Simulation summary

DFT-r2SCAN gives CuPZr$_{4}$ in #124 a phonon energy ħω below which 50% of the resistivity ρ(77 K) arises of 15 meV.